First-principles data

Formula & System & Method & Isotropic ¹⁴N hyperfine coupling a [MHz] & Axial ¹⁴N hyperfine coupling b (A∥ = a + 2b) [MHz] & Quadrupole coupling eQVzz/h of ¹⁴N [MHz] & Net spin on the atom (in its Voronoi cell) [electrons] \\
\hline
beta-N$_{4}$Si$_{3}$ & silicon-site tantalum, charge 0, spin 1/2, about Cs symmetry, nucleus: N with 3 Si at 1.74 to 1.76 Å, 3.16 Å from the atom with the most spin & PBEsol on HSE06 geometries & 11.5 & 0.91 & -2.08 & 0.033 \\